Calculated properties

compound; space group; system; theory; result; lab value
Li2HgZrF8; I-4; -; DFT (r2SCAN); magnetization M 0.0 μB per atom; -
LiPbGaF6; P-31c; -; DFT (r2SCAN); magnetization M 0.0 μB per atom; -
LiGa2F5; C2; -; DFT (r2SCAN); "ρ_calc 3.00 g/cc; cohesion energy 4.11 eV/atom"; -
AgTmS2; I4_1md; -; r2SCAN+rVV10; "polar well depth 2.7 meV/atom; polarisation switching energy barrier Eb 2.7 meV/atom"; -
HgZrTeO6; P312; -; DFT (r2SCAN); bulk elastic modulus 114 GPa; -
monoclinic KClO3; P21/m; -; hybrid DFT (HSE06); magnetization M 0.0 μB per atom; -
NaHgI; Cmcm; -; r2SCAN+rVV10; ΔHf -0.9 eV/atom; -
YAsS; C2/m; -; r2SCAN+D4; ν_NQR(⁷⁵As) 114.8 MHz; -
FeRu4Os; P-6m2; -; DFT (r2SCAN); "ρ_calc 13.44 g/cc; cohesion energy 6.27 eV/atom; total DOS at the Fermi energy 0.756 per eV per atom"; -
BaNdO(BO3); R32; -; DFT (r2SCAN); ΔHf -3.2 eV/atom; -
CaLa2B10O19; C2; -; hybrid DFT (HSE06); theoretical minimum direct band gap 7.63 eV; band gap 8.3 eV
ordered PdBr0.5Cl1.5; P1; temperature: 300, bands: hse06, carriers: holes, doping: 19; AMSET (r2SCAN's bands fitted to HSE06's, with spin-orbit coupling); "AMSET hole mobility along the second-best axis at room temperature 58 cm2/V·s; ratio of POP to total scattering rate for holes in the pristine crystal at room temperature 79 %; polar optical phonon scattering rate of holes in the pure crystal at room temperature 14.4 per ps; electrical conductivity σ computed with AMSET for 10¹⁹ cm⁻³ hole doping at room temperature 40 S/cm; S (AMSET, p = 10¹⁹ cm⁻³, T = 300 K) 377 μV/K"; -